DFT results

crystal  space group  system  functional  remark  result
gaseous Rh(CO)(py)  -  name: carbonyl(pyridine)rhodium  ωB97M-V//ωB97X-D3(BJ)  not checked against measurements; a ground state's spin is unsure  adiabatic ionization energy 6.41 eV
V_N in a TiN(001)/a-ZrO₂/TiN(001) stack  -  electrode surface layer at interface 1, local coordination 5×Ti, areal concentration 8.6×10¹³ cm⁻²  HSE  one site in one model; far spins add noise; not checked against measurements  E^f at E_F of the metal electrode, vs. N₂ molecules 2.64 eV
Co(CH₃N(CH₃)CH₂CHN(CH₃)CH₃) on the Al/Co-terminated CoAl(110) surface  -  -  rev-vdW-DF2  -  q_Bader(ads) -0.31 e; work function shift on adsorption at 1 adsorbate per 0.91 nm² -2.14 eV; largest harmonic frequency of the adsorbed species 3042 cm⁻¹
the reaction chain-C6* → 2 CCC* on Al-terminated Al3Ti(110)  -  chain-C6: a chain of bare carbon atoms  RPBE//rev-vdW-DF2  not checked against measurements  reaction energy with each species adsorbed separately -2.01 eV
dissociative ionization of gaseous H₂CN into HCN + H⁺ + 2 e⁻ by electron impact  -  parent molecule: methaniminyl radical  CCSD(T)//ωB97X-D3(BJ)  not checked against measurements  thermodynamic threshold (T = 0 K) 14.67 eV
reaction Ir(acac)(CO)2* → Ir(acac)(CO)* + CO* on Al/Ir-terminated IrAl(110)  -  acac: acetylacetonate  rev-vdW-DF2  -  TS Ir···C distance (bond cleavage) 3.19 Å; magnitude of the imaginary frequency at the transition state in the rigid-slab approximation 21 cm⁻¹; net adsorbate charge at the transition state from Bader analysis -0.94 e; change in forward activation energy on including zero-point energy -0.02 eV
gaseous CH3⁺  -  singlet, cation of: methyl radical  ωB97X-D3(BJ)  -  harmonic frequency 1 of 6 (lowest to highest) 1415 cm⁻¹; harmonic frequency 2 of 6 (lowest to highest) 1415 cm⁻¹; harmonic frequency 3 of 6 (lowest to highest) 1422 cm⁻¹; harmonic frequency 4 of 6 (lowest to highest) 3048 cm⁻¹; harmonic frequency 5 of 6 (lowest to highest) 3242 cm⁻¹; harmonic frequency 6 of 6 (lowest to highest) 3242 cm⁻¹
ScAl7N8  Cm  Ti on Al's site, an ordered alloy, on the 2a site with 4 N neighbours at a mean 1.91 Å  r²SCAN with HSE06 band edges  less sure for a partly filled d or f shell; the host's gap may be too narrow; this method missed its lab check  charge-state transition level (1+/0) referenced to the VBM 3.76 eV; charge-state transition level (1+/0) under the CBM 1.58 eV; charge-state transition level (0/1−) referenced to the VBM 4.72 eV; charge-state transition level (0/1−) under the CBM 0.63 eV
cubic Laves phase Pd₂Ca  -  r2SCAN-relaxed structure  HSE06 + Boltzmann transport with a constant mean free path  the same calculation in r2SCAN missed its lab check  ordinary R_H at 295 K (low-field limit, negative if electron-like) -10.1 ×10⁻¹⁰ m³/C
amorphous In2O3  -  O atom (bonded to 3 In at 2.05 to 2.15 Å), defect-free, quenched sample 2  HSE06 on r²SCAN geometries  such values missed their lab check; a learned potential made the glass  C_Q (e²qQ/h) of ¹⁷O -3.96 MHz
(101) surface of α-cristobalite SiO₂ with 4.9 Q³ silanols/nm²  -  band of the bend of CH bonded to two C and Hf (the 5th highest in wavenumber of 5 such; 2 modes per cell) at the reacting site after the step O-H* + Hf(MeCp)2Me(OMe) → O-Hf(MeCp)2(OMe)* + CH4, 1.6 nm² surface cell  rev-vdW-DF2  not checked against measurements; the product may have lower forms  IR intensity per cell with the field normal to the surface 4.7 km/mol
product adduct in the gas-phase ligand-exchange reaction of TaF₅ with AlCl₃ to give TaClF₄ and AlCl₂F  -  singlet state  ωB97X-D3(BJ)  -  length of the Ta–F bond that is cleaved in the reaction 2.12 Å; Mayer bond index of the Ta-F bond that the reaction cleaves 0.41; length of the Al–Cl bond that is cleaved in the reaction 4.83 Å; Mayer bond index of the Al-Cl bond that the reaction cleaves 0.00; Ta–Cl distance (bond formed in the reaction) 2.25 Å; Mayer bond index of the Ta-Cl bond that the reaction creates 1.27